DFT results

At the rev-vdW-DF2 level, CH$_{3}$N(C)CH$_{3}$* dissociation into N(CH$_{3}$)$_{2}$* and C* on the Al/Ni-terminated NiAl(110) surface shows a C-N distance in the transition state (breaking bond) of 2.18 Å, a magnitude of the transition state's imaginary frequency (rigid slab) of 179 cm-1, a net Bader charge on the adsorbate in the transition state of -1.93 e and a zero-point correction to the forward barrier of -0.06 eV.
At the rev-vdW-DF2//r²SCAN+rVV10 level, MoOF4 adsorbed on amorphous SiO$_{2}$ with 4.1 OH/nm² (1.45 nm² cell) (remark: not checked against measurements; one patch of a glass that a learned potential made; the slab has a lower form) shows a molecular adsorption energy (negative if bound) of -0.86 eV.
According to LAK on r²SCAN geometries, a Ga atom (bonded to 4 O; 3.41 Å from the defect) at interstitial H (charge -1; as a hydroxyl; nearest metals Zn at 2.5 Å, In at 2.7 Å, In at 2.7 Å, Zn at 3.1 Å and In at 3.3 Å) in low-density amorphous InGaZnO$_{4}$ (5.24 g/cm³) (remark: such values missed their lab check; a learned potential made the glass; it may ionize in a larger cell; metals trap two of the electrons, and in HSE06 such forms are almost never as stable as charge +1; includes a lasting rearrangement of the glass) has a quadrupole coupling C_Q of ⁷¹Ga of -16.3 MHz.
According to PBE0-D3(BJ)/SMD//B3LYP-D4, the aqueous Si-Si cleavage reaction between HCl and the SiH(SiH$_{3}$)$_{2}$-SiH$_{3}$ cluster model of silicon (3 further explicit waters, etchant at 1 mol/L, its parts already together, direct path with no adduct) (remark: this method missed its lab check) has a Gibbs energy barrier at 25 °C (largest rise from the reactants or any minimum reached first) of 141.8 kJ/mol and a log10 of the Eyring rate per bond in s⁻¹ (25 °C, 1 mol/L of preassociated etchant) of -12.0.